Simulation summary

At the DFT (PBEsol) level, trigonal Sb2AlAs3 (P-3m1) shows a resistivity times mean free path, ρλ (in the basal plane) of 12.29 10⁻¹⁶ Ω m², a resistivity times mean free path, ρλ (along c) of 10.28 10⁻¹⁶ Ω m², a Poisson's ratio (Hill average) of 0.313, a longitudinal speed of sound in a polycrystal of 4.466 km/s, a transverse speed of sound in a polycrystal of 2.329 km/s and an elastic Debye temperature of 277.0 K. At the DFT (r2SCAN) level, tetragonal NbPt3 (P4/mmm) (lattice fixed to that of MoPt3) shows a resistivity times mean free path, ρλ (in the basal plane) of 5.086 10⁻¹⁶ Ω m² and a resistivity times mean free path, ρλ (along c) of 11.33 10⁻¹⁶ Ω m². At the r2SCAN+rVV10 level, rhombohedral TiTaAuC (R3m) shows a resistivity times mean free path, ρλ (in the basal plane) of 24.41 10⁻¹⁶ Ω m² and a resistivity times mean free path, ρλ (along c) of 65.37 10⁻¹⁶ Ω m². At the DFT (r2SCAN) level, HfPtAgCu (I-4m2) (on the lattice of HfPtPdCu) shows a resistivity times mean free path, ρλ (in the basal plane) of 16.26 10⁻¹⁶ Ω m² and a resistivity times mean free path, ρλ (along c) of 35.52 10⁻¹⁶ Ω m². At the DFT (r2SCAN) level, hexagonal SrCuSb (P-6m2) shows a resistivity times mean free path, ρλ (in the basal plane) of 61.17 10⁻¹⁶ Ω m² and a resistivity times mean free path, ρλ (along c) of 89.89 10⁻¹⁶ Ω m². At the DFT (PBEsol) level, tetragonal Sr3Zn (P4/mmm) shows a resistivity times mean free path, ρλ (in the basal plane) of 24.23 10⁻¹⁶ Ω m² and a resistivity times mean free path, ρλ (along c) of 22.14 10⁻¹⁶ Ω m². At the DFT (r2SCAN) level, tetragonal ZrIn2Al (I4/mmm) (lattice fixed to that of ZrIn2Ga) shows a resistivity times mean free path, ρλ (in the basal plane) of 17.74 10⁻¹⁶ Ω m² and a resistivity times mean free path, ρλ (along c) of 18.74 10⁻¹⁶ Ω m². At the DFT (PBEsol) level, tetragonal SrPtMg2Si (I4mm) shows a resistivity times mean free path, ρλ (in the basal plane) of 24.76 10⁻¹⁶ Ω m², a resistivity times mean free path, ρλ (along c) of 10.53 10⁻¹⁶ Ω m², a Poisson's ratio (Hill average) of 0.303, a longitudinal speed of sound in a polycrystal of 4.319 km/s, a transverse speed of sound in a polycrystal of 2.296 km/s and an elastic Debye temperature of 273.6 K. At the DFT (r2SCAN) level, tetragonal TaAgCu2 (P4/mmm) shows a resistivity times mean free path, ρλ (in the basal plane) of 7.334 10⁻¹⁶ Ω m² and a resistivity times mean free path, ρλ (along c) of 12.97 10⁻¹⁶ Ω m². At the DFT (r2SCAN) level, tetragonal Ir2CuAl (P4/mmm) shows a resistivity times mean free path, ρλ (in the basal plane) of 8.332 10⁻¹⁶ Ω m² and a resistivity times mean free path, ρλ (along c) of 7.732 10⁻¹⁶ Ω m². At the vdW-DF level, hexagonal LiRu (P-6m2) shows a resistivity times mean free path, ρλ (in the basal plane) of 3.708 10⁻¹⁶ Ω m² and a resistivity times mean free path, ρλ (along c) of 484.9 10⁻¹⁶ Ω m². According to DFT (r2SCAN), Zr2CO (R-3m) (-0.5% uniaxial strain along [0001]) has a resistivity times mean free path, ρλ (in the basal plane) of 9.598 10⁻¹⁶ Ω m², a resistivity times mean free path, ρλ (along c) of 30.03 10⁻¹⁶ Ω m², an energy relative to the unstrained cell of 0.258 meV/atom and a uniaxial stress, positive in tension of -1.320 GPa. According to DFT (r2SCAN), MoAs (P-6m2) (-3% uniaxial strain along [0001], other dimensions held) has a resistivity times mean free path, ρλ (in the basal plane) of 13.69 10⁻¹⁶ Ω m², a resistivity times mean free path, ρλ (along c) of 10.00 10⁻¹⁶ Ω m², an energy relative to the unstrained cell of 20.17 meV/atom and a uniaxial stress, positive in tension of -13.79 GPa. At the DFT (PBEsol) level, WNi3Cu2 (P4/mmm) shows a resistivity times mean free path, ρλ (in the basal plane) of 8.269 10⁻¹⁶ Ω m², a resistivity times mean free path, ρλ (along c) of 9.678 10⁻¹⁶ Ω m², a Poisson's ratio (Hill average) of 0.330, a longitudinal speed of sound in a polycrystal of 5.336 km/s, a transverse speed of sound in a polycrystal of 2.689 km/s and an elastic Debye temperature of 397.0 K. According to SOGGA, trigonal WVN (P3m1) has a resistivity times mean free path, ρλ (in the basal plane) of 6.023 10⁻¹⁶ Ω m² and a resistivity times mean free path, ρλ (along c) of 5.078 10⁻¹⁶ Ω m². At the DFT (PBEsol) level, hexagonal LuCuGe (P63mc) shows a resistivity times mean free path, ρλ (in the basal plane) of 39.24 10⁻¹⁶ Ω m², a resistivity times mean free path, ρλ (along c) of 102.1 10⁻¹⁶ Ω m², a Poisson's ratio (Hill average) of 0.230, a longitudinal speed of sound in a polycrystal of 4.487 km/s, a transverse speed of sound in a polycrystal of 2.658 km/s and an elastic Debye temperature of 339.5 K. According to DFT (PBEsol), tetragonal Ti2Mo2Pt (I4/mmm) has a resistivity times mean free path, ρλ (in the basal plane) of 10.19 10⁻¹⁶ Ω m², a Poisson's ratio (Hill average) of 0.318, a longitudinal speed of sound in a polycrystal of 5.702 km/s, a transverse speed of sound in a polycrystal of 2.949 km/s and an elastic Debye temperature of 396.1 K. According to DFT (PBEsol), rhombohedral BaPd2Ga (R-3m) has a resistivity times mean free path, ρλ (in the basal plane) of 10.99 10⁻¹⁶ Ω m², a resistivity times mean free path, ρλ (along c) of 33.77 10⁻¹⁶ Ω m², a Poisson's ratio (Hill average) of 0.333, a longitudinal speed of sound in a polycrystal of 3.422 km/s, a transverse speed of sound in a polycrystal of 1.712 km/s and an elastic Debye temperature of 201.7 K. At the DFT (PBEsol) level, HfNbC2 (P-6m2) shows a resistivity times mean free path, ρλ (in the basal plane) of 25.24 10⁻¹⁶ Ω m² and a resistivity times mean free path, ρλ (along c) of 8.587 10⁻¹⁶ Ω m². According to DFT (PBEsol), tetragonal YScGa (P4/nmm) has a resistivity times mean free path, ρλ (in the basal plane) of 14.52 10⁻¹⁶ Ω m², a resistivity times mean free path, ρλ (along c) of 18.39 10⁻¹⁶ Ω m², a Poisson's ratio (Hill average) of 0.322, a longitudinal speed of sound in a polycrystal of 4.574 km/s, a transverse speed of sound in a polycrystal of 2.346 km/s and an elastic Debye temperature of 274.2 K. At the DFT (PBEsol) level, tetragonal HfSb2 (I4/mmm) shows a resistivity times mean free path, ρλ (in the basal plane) of 12.42 10⁻¹⁶ Ω m² and a resistivity times mean free path, ρλ (along c) of 9.727 10⁻¹⁶ Ω m². According to DFT (PBEsol), HfNi2B2 (I4/mmm) has a resistivity times mean free path, ρλ (in the basal plane) of 13.76 10⁻¹⁶ Ω m², a resistivity times mean free path, ρλ (along c) of 6.602 10⁻¹⁶ Ω m², a Poisson's ratio (Hill average) of 0.244, a longitudinal speed of sound in a polycrystal of 6.662 km/s, a transverse speed of sound in a polycrystal of 3.875 km/s and an elastic Debye temperature of 594.4 K. According to DFT (r2SCAN), rhombohedral TiPdS2 (R-3m) has a resistivity times mean free path, ρλ (in the basal plane) of 31.64 10⁻¹⁶ Ω m² and a resistivity times mean free path, ρλ (along c) of 22.02 10⁻¹⁶ Ω m². According to DFT (r2SCAN), WC-type MoP has a resistivity times mean free path, ρλ (in the basal plane) of 12.96 10⁻¹⁶ Ω m² and a resistivity times mean free path, ρλ (along c) of 9.264 10⁻¹⁶ Ω m².